We ran HSEsol on zinc beryllium selenide (ZnBeSe2) (Pmn2_1, no. 31) and found that its theoretical least direct gap is 3.43 eV, its theoretical band gap with spin-orbit coupling is 3.34 eV, its density is 4.97 g/cm³ and its energy above competing phases is 29 meV/atom.